First-principles data

Q: What does DFT-r2SCAN give for MgRh3In2 (P-3m1) (remark: metallic, and in good metals electrons carry most of the heat)?
A: The electronic thermal conductivity at 300 K from the Wiedemann–Franz law (PBEsol) is 160 W/m-K, the K/G is 2.03, the vl is 5.20 km s⁻¹, the sound velocity vT (shear mode) is 2.83 km s⁻¹, the Debye velocity is 3.16 km s⁻¹, the ΘD is 374 K and the minimum phonon thermal conductivity is 0.96 W/m-K.

Q: What does DFT-r2SCAN give for Y2RuGa4Ge2 (I4/mmm) (remark: metallic, and in good metals electrons carry most of the heat)?
A: The electronic thermal conductivity κe at 300 K estimated using the Wiedemann-Franz law is 17 W/m-K, the K/G is 1.85, the vl is 4.81 km s⁻¹, the sound velocity vT (shear mode) is 2.69 km s⁻¹, the Debye velocity is 3.00 km s⁻¹, the ΘD is 332 K and the minimum phonon thermal conductivity is 0.79 W/m-K.